Simulation summary

TiPdGe in P-62m, +1% uniaxial strain along [11-20], other dimensions held | PET-OMat-S (machine-learned potential) | minimum optical phonon frequency ω$_{min}$ at the Γ point (imaginary modes negative) 64.95 cm-1
Al3PAsSb in Cm, at 0.5 GPa | DFT-PBEsol | minimum optical phonon frequency ω$_{min}$ at the Γ point (imaginary modes negative) 71.90 cm-1 | direction-averaged lattice contribution to the thermal conductivity at 300 K 27.80 W/m·K | directionally averaged lattice thermal conductivity at 300 K without isotope scattering 28.17 W/m·K